Relaxed structures from a DFT study of Sc on B's site in Al7BN8 (Cm)

They can include metastable forms and reference structures, such as a clean host or a free molecule. Learned potentials proposed many of the starting structures, and made any amorphous part.

A periodic cell (Al105B14N120Sc, charge -2), relaxed in r2SCAN with forces of up to 0.10 eV/Å left:
240
Lattice="9.7746 -9.1373 5.2844 -9.7746 -9.1373 -5.2844 4.8652 -9.1373 -10.5552" pbc="T T T"
N -1.726 -20.049 -13.279
N -1.735 -16.545 -13.258
Al 0.044 -13.674 -13.15
Al 0.059 -22.873 -13.134
Al -4.903 -16.716 -13.148
N 0.848 -21.358 -12.278
Sc -2.283 -18.299 -12.288
N 0.525 -18.281 -12.273
N -4.244 -15.221 -12.288
N 0.827 -15.193 -12.288
Al -2.4 -15.115 -12.29
N 3.002 -21.329 -10.68
N 2.974 -15.221 -10.694
N -1.924 -12.177 -10.686
Al -4.905 -15.238 -10.565
Al -0.03 -12.18 -10.572
N 3.113 -12.184 -10.558
N 3.114 -24.374 -10.527
Al 0.122 -21.325 -10.53
N 3.085 -18.267 -10.534
N -1.773 -15.234 -10.545
Al 0.11 -15.229 -10.541
Al 4.868 -15.217 -10.549
Al 4.867 -9.147 -10.543
Al 0.054 -18.277 -10.445
N -1.796 -18.27 -10.281
N -4.282 -13.734 -9.65
N 0.587 -13.677 -9.657
Al 2.47 -13.679 -9.671
N 0.581 -10.68 -9.665
Al 2.456 -10.688 -9.683
N 5.479 -25.921 -9.624
Al 2.495 -22.873 -9.647
N 5.494 -22.823 -9.647
N 0.654 -19.809 -9.611
Al 2.52 -19.785 -9.636
N 5.476 -19.815 -9.646
Al 2.505 -16.76 -9.626
N -4.292 -16.725 -9.632
N 0.639 -16.739 -9.609
N 5.462 -16.715 -9.62
Al -2.401 -13.73 -9.649
N 5.494 -13.722 -9.631
N 5.491 -10.654 -9.635
Al -2.411 -16.682 -9.544
Al 4.947 -22.844 -7.873
Al 4.955 -19.782 -7.864
Al 9.82 -19.802 -7.869
Al 9.833 -16.744 -7.86
Al -4.814 -13.703 -7.869
Al 0.055 -13.721 -7.872
Al 4.93 -13.698 -7.85
N 3.021 -13.613 -7.867
N 2.976 -10.79 -7.874
Al -4.81 -10.671 -7.871
Al 4.865 -10.718 -7.866
Al 0.062 -10.642 -7.877
N 3.035 -22.959 -7.807
N 7.903 -22.631 -7.814
N 7.905 -19.911 -7.821
Al 0.076 -19.822 -7.84
N 3.045 -19.671 -7.794
N 3.028 -16.872 -7.78
Al 4.939 -16.756 -7.839
Al 0.067 -16.726 -7.835
N 7.916 -16.637 -7.787
N 7.915 -13.917 -7.783
N -1.859 -13.839 -7.809
N -6.728 -10.802 -7.81
N -1.855 -10.533 -7.819
N 2.981 -7.467 -7.798
N -1.855 -16.591 -7.734
N 0.77 -12.185 -7.063
B 2.419 -12.179 -7.069
N 0.668 -21.33 -6.98
Al 2.505 -21.319 -6.982
N 5.692 -21.312 -7.025
B 7.333 -21.299 -7.035
N 10.415 -21.308 -7
N 0.814 -18.273 -7.014
B 2.451 -18.262 -6.989
N 5.533 -18.274 -6.994
Al 7.371 -18.277 -6.992
N 10.578 -18.276 -7.018
B 7.34 -15.25 -7.002
N -4.072 -15.23 -7.009
B -2.43 -15.235 -6.976
N 0.653 -15.216 -6.985
Al 2.496 -15.202 -6.96
N 5.695 -15.235 -7.011
N 10.433 -15.24 -6.989
Al 7.358 -12.304 -6.976
B -7.299 -12.207 -7.03
N -4.217 -12.189 -7.017
Al -2.375 -12.185 -6.992
N 5.518 -12.191 -6.971
Al 2.511 -9.164 -6.961
N -4.059 -9.137 -7.03
B -2.426 -9.136 -7.012
N 0.66 -9.14 -7.005
N 5.407 -9.143 -7.017
N 2.923 -12.178 -5.617
N -6.774 -12.224 -5.472
N 2.973 -18.266 -5.403
N 12.738 -18.269 -5.402
N -1.899 -15.219 -5.378
N 7.871 -15.235 -5.392
N -1.872 -9.139 -5.424
N 2.969 -6.108 -5.406
N 3.135 -21.322 -5.256
Al 5.011 -21.32 -5.266
Al 0.126 -18.27 -5.254
Al 4.87 -18.267 -5.278
N 8.003 -18.272 -5.264
Al 9.875 -18.269 -5.267
Al 0.014 -15.21 -5.26
Al 4.996 -15.222 -5.252
Al 9.762 -15.231 -5.274
Al -4.87 -12.188 -5.3
N -1.734 -12.194 -5.272
Al 0.158 -12.188 -5.271
Al 0.034 -9.151 -5.277
Al -4.74 -9.141 -5.273
Al 0.12 -6.087 -5.263
N 3.125 -15.185 -5.233
Al 4.795 -12.177 -5.217
N 8.017 -12.174 -5.248
N -6.632 -9.157 -5.237
N 3.057 -9.181 -5.199
Al 4.913 -9.142 -5.215
N 0.618 -19.82 -4.358
Al 2.499 -19.824 -4.368
N 5.491 -19.771 -4.367
Al 7.371 -19.761 -4.373
Al -2.385 -16.781 -4.368
N 5.494 -16.778 -4.363
Al 7.371 -16.78 -4.366
N 0.61 -16.728 -4.352
Al 2.498 -16.692 -4.355
N 10.365 -16.732 -4.356
Al 12.238 -16.722 -4.36
N -4.269 -13.678 -4.356
Al -2.374 -13.667 -4.359
N 0.63 -13.721 -4.359
N 5.511 -13.694 -4.371
Al 7.37 -13.68 -4.354
N 10.389 -13.737 -4.354
Al -7.268 -10.717 -4.449
N -4.209 -10.689 -4.406
Al -2.335 -10.69 -4.393
N 5.503 -10.662 -4.361
N 0.607 -10.648 -4.352
Al -7.274 -7.596 -4.432
N -4.224 -7.589 -4.41
Al -2.358 -7.59 -4.405
N 0.619 -4.546 -4.36
Al 2.497 -4.548 -4.377
Al 2.552 -13.6 -4.297
Al 2.534 -10.77 -4.268
Al 7.362 -10.728 -4.252
Al 2.468 -7.665 -4.338
N 0.584 -7.628 -4.349
Al 0.075 -16.781 -2.573
Al 9.84 -16.766 -2.571
Al 4.95 -16.731 -2.584
Al 0.118 -13.697 -2.582
Al 9.844 -13.694 -2.575
Al 4.856 -13.648 -2.614
Al -4.725 -10.745 -2.637
Al 0.096 -10.658 -2.572
Al 4.84 -10.714 -2.6
Al 0.043 -7.589 -2.571
Al 4.931 -7.635 -2.565
Al -4.734 -7.545 -2.639
Al 0.069 -4.576 -2.588
N -1.844 -16.888 -2.523
N 7.922 -16.879 -2.523
N 3.044 -16.706 -2.525
N -1.822 -13.583 -2.518
N 7.943 -13.589 -2.52
N -1.856 -10.774 -2.521
N 7.942 -10.828 -2.45
N 3.026 -7.659 -2.51
N -1.884 -7.492 -2.53
N -1.845 -4.691 -2.532
N 3.041 -4.437 -2.539
N 2.974 -14.038 -2.443
N 2.965 -10.302 -2.402
Al 2.58 -12.173 -1.906
N 0.663 -18.294 -1.703
Al 2.508 -18.305 -1.701
N 0.784 -15.265 -1.724
B 2.454 -15.262 -1.71
Al -2.363 -15.232 -1.707
N 5.529 -15.198 -1.747
Al 7.365 -15.216 -1.718
N 10.583 -15.226 -1.732
B 12.205 -15.244 -1.72
B -2.401 -12.212 -1.71
N 0.693 -12.177 -1.736
N 5.748 -12.184 -1.714
B 7.342 -12.179 -1.69
N 5.527 -9.163 -1.73
Al 7.364 -9.155 -1.693
Al -2.425 -9.14 -1.707
N 0.772 -9.089 -1.715
B 2.435 -9.073 -1.688
B -2.427 -6.07 -1.719
N 0.647 -6.076 -1.712
Al 2.492 -6.06 -1.699
N 0.821 -3.052 -1.745
Al -2.385 -3.041 -1.724
N 2.981 -15.238 -0.141
N 3.136 -12.173 -0.057
N 7.879 -12.192 -0.081
N 2.972 -9.089 -0.066
Al 0.124 -15.237 0.02
Al 4.881 -15.225 -0.031
N 8.022 -15.218 0.009
Al 0.041 -12.185 -0.029
Al 5.006 -12.179 0.004
Al 9.77 -12.185 0.015
Al 0.11 -9.123 0.024
Al 4.87 -9.134 -0.01
N 8.022 -9.138 0.03
N 3.132 -6.086 0.03
Al 5.012 -6.092 0.027
Al 0.123 -3.054 0.011
Al 2.513 -13.656 0.854
N 5.487 -13.733 0.918
Al 7.371 -13.743 0.912
Al 2.501 -10.691 0.862
N 5.499 -10.631 0.917
Al 7.378 -10.629 0.914
Al 2.486 -7.568 0.936
N 5.509 -7.638 0.919
Al 2.506 -4.602 0.918
Al 9.849 -10.654 2.703
N 7.931 -10.532 2.755
B 7.349 -9.13 3.556

A periodic cell (Al105B14N120Sc, charge -1, atomic moments summing to 0.4 μB), relaxed in r2SCAN:
240
Lattice="9.7746 -9.1373 5.2844 -9.7746 -9.1373 -5.2844 4.8652 -9.1373 -10.5552" pbc="T T T"
N -1.731 -20.03 -13.279
N -1.732 -16.505 -13.279
Al -4.936 -16.712 -13.157
Al 0.046 -22.873 -13.124
Al 0.046 -13.662 -13.123
N 0.829 -21.352 -12.27
Sc -2.289 -18.266 -12.306
N 0.511 -18.268 -12.265
N -4.252 -15.217 -12.275
N 0.829 -15.182 -12.269
Al -2.412 -15.107 -12.274
N 2.972 -21.33 -10.667
N 2.972 -15.204 -10.666
N -1.912 -12.167 -10.667
Al -4.917 -15.219 -10.556
N 3.109 -24.385 -10.511
Al 0.111 -21.32 -10.522
Al 4.864 -21.319 -10.545
N 3.083 -18.266 -10.533
N -1.774 -15.226 -10.534
Al 0.111 -15.213 -10.521
Al 4.865 -15.214 -10.545
Al -0.01 -12.16 -10.541
N 3.109 -12.149 -10.511
Al 4.829 -9.13 -10.517
Al 0.034 -18.267 -10.443
N -1.82 -18.266 -10.282
N 5.489 -25.889 -9.631
Al 2.476 -22.888 -9.625
N 5.485 -22.811 -9.626
N 0.632 -19.798 -9.604
Al 2.499 -19.777 -9.626
N 5.464 -19.81 -9.629
Al 2.499 -16.756 -9.625
N -4.302 -16.717 -9.623
N 0.632 -16.736 -9.603
N 5.464 -16.723 -9.628
N -4.279 -13.723 -9.639
Al -2.398 -13.718 -9.638
N 0.593 -13.667 -9.624
N 5.484 -13.722 -9.626
Al 2.476 -13.645 -9.624
N 0.605 -10.669 -9.629
Al 2.5 -10.608 -9.599
N 5.489 -10.645 -9.631
Al -2.419 -16.671 -9.544
Al 9.819 -19.794 -7.852
Al 9.819 -16.741 -7.852
Al -4.82 -13.688 -7.863
Al -4.814 -10.661 -7.86
Al 4.838 -10.684 -7.873
N 3.021 -22.911 -7.79
Al 4.929 -22.836 -7.848
N 7.903 -22.62 -7.784
N 7.902 -19.897 -7.798
Al 0.059 -19.811 -7.832
Al 4.942 -19.774 -7.842
N 3.029 -19.651 -7.782
N 3.029 -16.882 -7.782
Al 4.942 -16.76 -7.842
Al 0.059 -16.723 -7.832
N 7.902 -16.637 -7.798
N 7.903 -13.915 -7.784
N -1.858 -13.823 -7.794
Al 0.055 -13.717 -7.844
Al 4.929 -13.698 -7.847
N 3.021 -13.622 -7.789
N -6.731 -10.77 -7.802
Al 0.085 -10.643 -7.849
N -1.844 -10.525 -7.792
N -1.864 -16.578 -7.731
N 2.964 -10.928 -7.732
N 2.965 -7.331 -7.732
Al 2.547 -9.129 -7.064
N 0.647 -21.312 -6.969
Al 2.487 -21.295 -6.964
N 5.689 -21.302 -7.007
B 7.332 -21.289 -7.012
N 10.415 -21.296 -6.979
N 0.8 -18.267 -7.006
B 2.452 -18.267 -6.993
N 5.532 -18.267 -6.981
Al 7.372 -18.267 -6.967
N 10.563 -18.267 -7.027
N -4.086 -15.22 -7.005
B -2.437 -15.228 -6.97
N 0.647 -15.222 -6.968
Al 2.487 -15.239 -6.964
N 5.689 -15.232 -7.007
B 7.332 -15.246 -7.012
N 10.415 -15.238 -6.979
Al 7.363 -12.29 -6.99
B -7.313 -12.206 -7.004
N -4.225 -12.178 -7.004
Al -2.383 -12.174 -6.981
N 0.786 -12.201 -6.993
B 2.422 -12.203 -6.982
N 5.523 -12.178 -6.991
N -4.062 -9.129 -7.02
B -2.418 -9.129 -7.001
N 0.678 -9.13 -6.998
N 5.411 -9.13 -7.001
N 12.718 -18.267 -5.518
N -6.782 -12.216 -5.465
N 2.974 -18.266 -5.393
N -1.921 -15.211 -5.379
N 7.863 -15.229 -5.382
N 2.959 -12.196 -5.359
N -1.879 -9.13 -5.414
N 2.959 -6.061 -5.359
Al 4.876 -18.267 -5.264
Al 9.901 -18.267 -5.251
Al -0.019 -15.224 -5.257
Al 9.764 -15.236 -5.257
Al -4.882 -12.178 -5.29
Al 4.858 -12.177 -5.272
N 8.001 -12.169 -5.251
Al -4.744 -9.13 -5.263
Al 0.021 -9.129 -5.289
N 3.129 -21.303 -5.241
Al 5.008 -21.308 -5.247
Al 0.117 -18.266 -5.244
N 8.016 -18.267 -5.248
N 3.13 -15.229 -5.24
Al 5.008 -15.225 -5.247
N -1.758 -12.189 -5.249
Al 0.114 -12.19 -5.244
N -6.633 -9.13 -5.239
N 3.057 -9.129 -5.248
Al 4.914 -9.129 -5.216
Al 0.114 -6.068 -5.245
Al -7.277 -10.697 -4.45
Al -7.277 -7.563 -4.45
Al 2.49 -19.814 -4.354
N 5.501 -19.762 -4.35
Al 7.386 -19.755 -4.352
Al -2.402 -16.771 -4.366
N 5.501 -16.771 -4.35
Al 7.386 -16.779 -4.352
Al 2.491 -16.717 -4.354
Al 2.482 -13.739 -4.353
N 5.496 -13.673 -4.355
Al 7.376 -13.677 -4.354
N -4.222 -10.679 -4.398
Al -2.356 -10.676 -4.384
Al 2.462 -10.627 -4.364
N -4.222 -7.581 -4.397
Al -2.357 -7.583 -4.385
Al 2.461 -7.63 -4.364
Al 2.482 -4.518 -4.354
N 0.61 -19.81 -4.347
Al 12.275 -16.788 -4.314
N 0.61 -16.723 -4.347
N 10.379 -16.727 -4.344
N -4.29 -13.672 -4.348
Al -2.403 -13.666 -4.347
N 0.601 -13.732 -4.34
N 10.368 -13.729 -4.34
N 5.473 -10.679 -4.339
Al 7.356 -10.723 -4.259
N 0.582 -10.636 -4.346
N 0.581 -7.622 -4.346
N 0.601 -4.526 -4.34
Al 0.07 -16.759 -2.566
Al 9.86 -16.754 -2.564
Al 4.96 -16.734 -2.575
Al 0.065 -13.689 -2.568
Al 4.955 -13.707 -2.578
Al 9.829 -13.679 -2.56
Al -4.736 -10.733 -2.629
Al 0.047 -10.658 -2.57
Al 4.929 -10.643 -2.563
Al 0.046 -7.599 -2.57
Al 4.929 -7.616 -2.563
Al -4.737 -7.527 -2.628
Al 0.064 -4.568 -2.568
N -1.847 -16.86 -2.548
N 7.931 -16.871 -2.508
N 3.044 -16.624 -2.518
N 3.034 -13.816 -2.521
N -1.85 -13.58 -2.501
N 7.917 -13.573 -2.511
N -1.875 -10.763 -2.515
N 3.017 -10.52 -2.513
N 3.016 -7.738 -2.512
N -1.875 -7.496 -2.515
N -1.85 -4.68 -2.501
N 3.034 -4.442 -2.522
N 7.911 -10.818 -2.447
N 0.658 -18.267 -1.69
Al 2.499 -18.266 -1.694
Al -2.384 -15.245 -1.686
N 0.816 -15.216 -1.731
B 2.462 -15.189 -1.72
N 5.55 -15.217 -1.719
Al 7.391 -15.221 -1.696
N 10.56 -15.195 -1.709
B 12.197 -15.193 -1.699
B -2.43 -12.221 -1.691
N 0.647 -12.17 -1.71
Al 2.488 -12.17 -1.704
N 5.69 -12.176 -1.721
B 7.337 -12.169 -1.685
Al -2.443 -9.13 -1.7
N 0.804 -9.128 -1.728
B 2.439 -9.124 -1.715
N 5.532 -9.129 -1.709
Al 7.374 -9.13 -1.682
N 0.646 -6.087 -1.711
Al 2.488 -6.087 -1.703
B -2.43 -6.038 -1.69
Al -2.384 -3.014 -1.685
N 0.816 -3.042 -1.731
N 2.992 -15.181 -0.181
N 7.854 -12.184 -0.094
N 2.97 -9.128 -0.116
Al 0.114 -15.218 0.026
Al 4.893 -15.219 -0.006
N 8.017 -15.207 0.036
N 3.125 -12.164 0.023
Al 5.002 -12.175 0.031
Al 9.755 -12.172 0.027
Al 0.106 -9.129 0.022
Al 4.871 -9.13 0.009
N 8.013 -9.13 0.037
N 3.125 -6.095 0.024
Al 5.002 -6.084 0.031
Al 0.114 -3.041 0.026
Al 2.499 -13.656 0.914
N 5.485 -13.725 0.937
Al 7.371 -13.73 0.937
Al 2.485 -10.677 0.917
N 5.489 -10.628 0.923
Al 7.372 -10.625 0.919
Al 2.484 -7.581 0.917
N 5.489 -7.632 0.924
Al 2.498 -4.603 0.914
Al 9.844 -10.636 2.718
N 7.928 -10.536 2.737
B 7.346 -9.129 3.535

A periodic cell (Al42B5N48Sc), relaxed in HSE06:
96
Lattice="9.7657 0 0.0055 4.8829 -9.1373 0.0027 -0.0177 0 -10.5579" pbc="T T T"
Al 5.005 -6.082 -10.543
N 12.901 -6.092 -10.539
Al 9.888 -3.058 -10.54
N 8.018 -3.047 -10.541
N 3.117 -0.001 -10.513
Al 5.005 -0.001 -10.543
Al 7.37 -7.568 -9.722
N 10.404 -7.587 -9.683
Al 12.263 -7.589 -9.675
Al 2.487 -1.571 -9.725
N 5.521 -1.552 -9.686
Al 7.38 -1.55 -9.678
N 5.482 -7.63 -9.633
Al 2.485 -4.622 -9.643
N 10.367 -4.598 -9.623
N 5.484 -4.541 -9.626
Al 7.368 -4.518 -9.64
N 10.366 -1.509 -9.631
N 8.044 -7.387 -7.997
N 3.161 -1.752 -8
Al 4.865 -7.585 -7.867
Al 9.909 -7.54 -7.907
Al 4.939 -4.593 -7.852
Al 5.026 -1.599 -7.91
Al 9.748 -1.554 -7.865
N 12.723 -7.49 -7.803
N 3.027 -4.781 -7.792
Al 9.822 -4.547 -7.849
N 7.91 -4.359 -7.789
N 7.839 -1.648 -7.806
N 5.537 -6.104 -6.998
N 10.602 -6.062 -6.994
B 12.212 -6.094 -7.003
Al 7.379 -5.983 -6.997
Al 2.496 -3.156 -7
N 5.719 -3.078 -6.997
B 7.329 -3.045 -7.005
N 10.419 -3.035 -6.996
N 0.545 -0.001 -7.019
Sc 2.625 0 -7.023
N 5.404 -0.001 -6.991
Al 7.327 -0.001 -6.972
N 12.754 -6.098 -5.4
N 7.872 -3.041 -5.402
Al 4.884 -6.098 -5.277
N 8.003 -6.1 -5.257
Al 9.889 -6.088 -5.251
Al 5.006 -3.052 -5.254
N 3.121 -3.039 -5.26
Al 9.766 -3.041 -5.274
Al 0.042 -0.001 -5.231
Al 4.938 -0.001 -5.166
N 7.934 -0.001 -5.231
N 3.078 -0.001 -5.015
N 5.5 -4.6 -4.363
Al 7.382 -4.59 -4.371
Al 2.499 -4.549 -4.374
N 10.383 -4.539 -4.36
N 5.481 -7.596 -4.345
N 10.402 -7.602 -4.325
Al 12.265 -7.626 -4.339
Al 7.371 -7.547 -4.262
Al 2.489 -1.592 -4.265
N 5.52 -1.537 -4.328
Al 7.382 -1.513 -4.341
N 10.365 -1.543 -4.342
Al 4.958 -7.625 -2.562
Al 9.847 -7.588 -2.557
Al 4.964 -4.564 -2.586
Al 9.847 -4.575 -2.583
Al 4.965 -1.551 -2.56
Al 9.842 -1.514 -2.559
N 12.811 -7.749 -2.5
N 7.928 -7.442 -2.455
N 7.93 -4.686 -2.536
N 3.047 -4.454 -2.539
N 3.045 -1.697 -2.458
N 7.93 -1.39 -2.502
N 5.716 -6.086 -1.736
B 7.358 -6.069 -1.711
N 10.442 -6.076 -1.711
Al 12.278 -6.089 -1.702
B 2.475 -3.071 -1.714
N 5.559 -3.063 -1.714
Al 7.396 -3.05 -1.705
N 10.599 -3.053 -1.733
N 0.681 -0.001 -1.715
Al 2.519 -0.001 -1.698
N 5.712 0 -1.742
B 7.352 -0.001 -1.72
N 7.867 -6.04 -0.168
N 2.985 -3.1 -0.171
N 7.89 -0.001 -0.136
Al 9.769 -6.082 -0.005
Al 4.886 -3.058 -0.008
Al 0.021 -0.001 0.001

A periodic cell (Al42B5N48Sc, charge -1, net moment 1 μB), relaxed in HSE06:
96
Lattice="9.7657 0 0.0055 4.8829 -9.1373 0.0027 -0.0177 0 -10.5579" pbc="T T T"
Al 9.883 -9.128 -10.538
Al 5.001 -6.089 -10.54
N 12.897 -6.085 -10.529
Al 9.891 -3.055 -10.548
N 3.114 -0.005 -10.5
Al 7.37 -7.576 -9.701
N 10.401 -7.58 -9.671
Al 12.261 -7.578 -9.658
Al 7.375 -4.516 -9.676
Al 2.494 -1.576 -9.719
N 5.525 -1.547 -9.695
Al 7.387 -1.547 -9.712
N 5.483 -7.633 -9.624
Al 2.492 -4.612 -9.639
N 10.376 -4.591 -9.621
N 5.49 -4.543 -9.636
N 10.373 -1.512 -9.628
N 8.044 -7.398 -7.973
N 3.164 -1.751 -7.993
Al 4.867 -7.585 -7.86
Al 9.91 -7.541 -7.895
Al 4.946 -4.593 -7.86
Al 5.032 -1.599 -7.919
Al 9.748 -1.56 -7.864
N 12.726 -7.486 -7.788
N 3.033 -4.779 -7.788
Al 9.825 -4.541 -7.848
N 7.914 -4.368 -7.831
N 7.843 -1.639 -7.845
N 5.544 -6.101 -6.998
N 10.606 -6.06 -6.99
B 12.22 -6.095 -6.995
Al 7.388 -5.97 -6.989
Al 2.499 -3.155 -6.989
N 5.715 -3.079 -7.019
B 7.338 -3.047 -7.042
N 10.423 -3.034 -6.982
N 0.544 -0.002 -7.017
Sc 2.625 -0.006 -7.007
N 5.415 -0.005 -6.99
Al 7.338 -0.015 -6.965
N 7.861 -3.039 -5.524
N 12.768 -6.099 -5.395
Al 4.901 -6.091 -5.271
Al 5.03 -3.05 -5.257
N 3.137 -3.037 -5.255
N 8.008 -6.075 -5.245
Al 9.893 -6.085 -5.245
Al 9.743 -3.039 -5.246
Al 0.042 0 -5.226
Al 4.96 -0.005 -5.16
N 7.936 -0.022 -5.217
N 7.979 -9.132 -5.007
N 5.52 -4.595 -4.364
Al 2.512 -4.547 -4.365
N 10.401 -4.546 -4.361
N 5.49 -7.595 -4.343
N 10.41 -7.6 -4.322
Al 12.273 -7.634 -4.331
Al 7.383 -7.535 -4.254
Al 7.422 -4.527 -4.332
Al 2.502 -1.588 -4.257
Al 7.424 -1.576 -4.301
N 5.542 -1.539 -4.327
N 10.385 -1.529 -4.349
Al 4.957 -7.636 -2.557
Al 9.845 -7.574 -2.551
Al 4.993 -4.568 -2.584
Al 9.807 -4.543 -2.593
Al 4.994 -1.543 -2.558
Al 9.801 -1.542 -2.572
N 12.812 -7.706 -2.495
N 7.902 -4.816 -2.475
N 3.07 -4.443 -2.533
N 3.067 -1.698 -2.452
N 7.929 -7.48 -2.445
N 7.904 -1.256 -2.441
Al 7.446 -3.047 -1.808
N 10.584 -9.111 -1.727
B 12.239 -9.096 -1.704
N 5.705 -6.109 -1.724
B 7.363 -6.105 -1.699
N 10.439 -6.053 -1.713
Al 12.276 -6.063 -1.7
B 2.493 -3.067 -1.713
N 5.589 -3.061 -1.724
N 10.629 -3.051 -1.724
N 0.678 -0.02 -1.717
Al 2.516 -0.02 -1.692
N 3.007 -3.097 -0.165
N 12.775 -9.107 -0.108
N 7.871 -6.066 -0.144
Al 9.771 -6.076 -0.007
Al 4.91 -3.057 -0.024
N 8.041 -3.044 -0.031
Al 0.021 -0.003 0

A periodic cell (Al42B5N48Sc, charge -2), relaxed in HSE06 with forces of up to 0.12 eV/Å left:
96
Lattice="9.7657 0 0.0055 4.8829 -9.1373 0.0027 -0.0177 0 -10.5579" pbc="T T T"
Al 9.873 -9.121 -10.537
Al 4.991 -6.098 -10.539
N 12.887 -6.081 -10.522
N 3.104 -0.01 -10.49
Al 7.365 -7.586 -9.681
N 10.393 -7.575 -9.662
Al 7.377 -4.517 -9.713
Al 2.492 -1.582 -9.715
N 5.522 -1.543 -9.706
Al 7.387 -1.547 -9.749
N 5.477 -7.639 -9.616
Al 12.254 -7.57 -9.642
Al 2.491 -4.605 -9.637
N 10.377 -4.587 -9.622
N 5.489 -4.548 -9.647
N 10.373 -1.516 -9.629
N 8.039 -7.405 -7.951
N 3.161 -1.751 -7.99
Al 4.865 -7.586 -7.853
Al 9.906 -7.543 -7.884
Al 4.947 -4.594 -7.87
N 7.912 -4.377 -7.873
Al 5.031 -1.598 -7.928
N 7.841 -1.631 -7.886
Al 9.743 -1.566 -7.866
N 12.724 -7.485 -7.774
N 3.033 -4.779 -7.786
Al 9.822 -4.536 -7.849
B 7.341 -3.047 -7.084
N 5.547 -6.099 -6.999
N 10.604 -6.059 -6.987
B 12.222 -6.098 -6.986
Al 7.393 -5.955 -6.978
Al 2.496 -3.156 -6.979
N 5.706 -3.081 -7.044
N 10.42 -3.035 -6.974
N 0.537 -0.005 -7.014
Sc 2.619 -0.012 -6.991
N 5.418 -0.01 -6.99
Al 7.343 -0.032 -6.957
N 7.848 -3.035 -5.623
N 12.776 -6.103 -5.394
Al 4.913 -6.085 -5.265
Al 5.052 -3.05 -5.262
N 3.15 -3.036 -5.254
Al 9.89 -6.078 -5.238
N 8.009 -6.048 -5.231
Al 9.711 -3.038 -5.221
Al 0.037 -0.005 -5.219
Al 4.974 -0.01 -5.153
N 7.934 -0.045 -5.205
N 7.99 -9.124 -5.001
N 5.531 -4.592 -4.364
Al 2.522 -4.546 -4.359
N 10.418 -4.55 -4.363
N 10.404 -1.522 -4.355
N 5.492 -7.596 -4.342
N 10.411 -7.598 -4.321
Al 12.276 -7.645 -4.327
Al 7.457 -4.448 -4.286
Al 7.457 -1.651 -4.259
Al 2.513 -1.586 -4.251
N 5.553 -1.542 -4.328
Al 7.388 -7.518 -4.247
Al 4.949 -7.649 -2.555
Al 5.018 -4.573 -2.583
Al 9.758 -4.512 -2.606
Al 9.752 -1.573 -2.589
Al 5.018 -1.538 -2.556
N 12.808 -7.669 -2.493
Al 9.837 -7.562 -2.548
N 3.087 -4.436 -2.528
N 7.924 -7.517 -2.436
N 7.874 -4.908 -2.431
N 3.084 -1.701 -2.448
N 7.877 -1.166 -2.401
Al 7.485 -3.048 -1.913
N 10.57 -9.086 -1.717
B 12.234 -9.056 -1.69
N 5.692 -6.134 -1.714
B 7.359 -6.146 -1.684
N 10.43 -6.034 -1.717
Al 12.267 -6.04 -1.7
B 2.502 -3.067 -1.715
N 5.607 -3.061 -1.731
N 10.651 -3.051 -1.723
N 0.668 -0.039 -1.72
Al 2.507 -0.042 -1.688
N 3.019 -3.097 -0.16
N 12.771 -9.08 -0.09
N 7.868 -6.093 -0.125
N 8.042 -3.044 -0.074
Al 9.767 -6.072 -0.01
Al 4.923 -3.058 -0.039
Al 9.906 -3.055 -0.004
Al 0.016 -0.007 -0.003

A periodic cell (Al42B5N48Sc, charge -4), relaxed in HSE06 with forces of up to 0.15 eV/Å left:
96
Lattice="9.7657 0 0.0055 4.8829 -9.1373 0.0027 -0.0177 0 -10.5579" pbc="T T T"
Al 4.976 -6.099 -10.553
Al 9.857 -3.04 -10.551
N 3.078 -0.001 -10.465
Al 4.963 -0.001 -10.534
Al 7.354 -7.576 -9.663
N 10.379 -7.584 -9.678
Al 12.246 -7.573 -9.706
Al 2.483 -4.604 -9.701
Al 7.366 -4.533 -9.698
Al 2.472 -1.563 -9.666
N 5.496 -1.554 -9.682
Al 7.363 -1.564 -9.71
N 5.47 -7.63 -9.608
N 5.483 -4.557 -9.642
N 10.366 -4.581 -9.64
N 10.353 -1.507 -9.608
Al 9.894 -7.547 -7.899
N 12.711 -7.504 -7.856
N 8.023 -7.409 -7.933
N 3.02 -4.758 -7.869
Al 4.931 -4.604 -7.864
Al 9.815 -4.536 -7.863
N 7.904 -4.381 -7.866
N 3.142 -1.729 -7.936
Al 5.012 -1.593 -7.902
N 7.829 -1.631 -7.861
Al 4.847 -7.571 -7.845
Al 9.73 -1.567 -7.845
B 12.219 -6.099 -7.076
B 7.338 -3.039 -7.08
N 5.533 -6.095 -6.969
N 10.575 -6.058 -7.037
Al 2.496 -3.186 -6.952
N 5.695 -3.081 -7.04
N 10.417 -3.042 -6.97
N 0.514 -0.001 -7.006
N 5.426 -0.001 -6.984
Al 7.378 -5.951 -6.947
Sc 2.598 0 -6.948
Al 7.351 0 -6.935
N 12.734 -6.112 -5.63
N 7.854 -3.025 -5.637
Al 5.049 -3.06 -5.25
Al 4.831 -6.086 -5.194
Al 9.929 -6.078 -5.248
N 8.034 -6.045 -5.219
N 3.153 -3.091 -5.224
Al 9.716 -3.053 -5.197
Al 0.021 -0.002 -5.202
N 7.923 -0.002 -5.165
Al 5.006 0 -5.135
N 3.134 0.001 -4.982
N 5.527 -7.618 -4.352
N 5.567 -4.577 -4.366
N 10.45 -4.56 -4.364
N 10.409 -1.523 -4.35
N 10.435 -7.589 -4.314
Al 2.594 -4.704 -4.271
Al 7.476 -4.43 -4.266
N 5.553 -1.548 -4.317
Al 7.406 -7.519 -4.232
Al 12.342 -7.493 -4.246
Al 2.522 -1.619 -4.237
Al 7.46 -1.65 -4.247
Al 4.865 -7.589 -2.58
Al 4.913 -4.625 -2.612
Al 9.797 -4.517 -2.609
Al 9.751 -1.545 -2.576
Al 9.878 -7.577 -2.541
Al 4.993 -1.564 -2.545
N 12.746 -7.875 -2.364
N 7.951 -7.504 -2.422
N 7.906 -4.907 -2.408
N 3.022 -4.23 -2.412
N 3.064 -1.634 -2.426
N 7.87 -1.26 -2.364
Al 12.339 -6.046 -1.889
Al 7.456 -3.09 -1.895
N 5.53 -9.135 -1.717
N 5.725 -6.134 -1.699
B 7.371 -6.142 -1.673
N 10.464 -6.038 -1.73
N 5.58 -3.1 -1.733
B 2.486 -2.995 -1.677
N 10.605 -3.004 -1.698
Al 2.485 0.001 -1.678
N 5.657 -0.003 -1.698
B 7.352 0 -1.657
N 7.884 -6.096 -0.106
N 3.001 -3.042 -0.11
N 12.76 -9.136 -0.045
Al 9.786 -6.071 -0.035
N 12.896 -6.081 -0.039
Al 4.903 -3.068 -0.038
N 8.012 -3.056 -0.042
Al 0 0.001 -0.001
